formula  case  theory  remark  ¹⁷O quadrupole coupling C_Q (eQV_zz/h) [MHz]
low-density a-InGaZnO4 (ρ = 5.24 g/cm³)  O atom (bonded to 2 In, 1 Ga and 1 Zn; 2.90 Å from the defect) at an O vacancy holding two H (charge +2; as one H on metal and a hydroxyl; the missing O was bonded to 2 In and 2 Zn; nearest metals In at 2.0 Å, In at 2.2 Å, Zn at 2.2 Å, Zn at 2.3 Å and Ga at 3.4 Å)  HSE06 on r2SCAN geometries  such values missed their lab check; a learned potential made the glass  1.89